the reaction CH3C(CH2)NH2* → CH3C(CH)NH2* + H* on Co(0001)
functional: r²SCAN+rVV10//rev-vdW-DF2
remark: not checked against measurements
reaction energy at infinite separation of the adsorbed species: -0.17 eV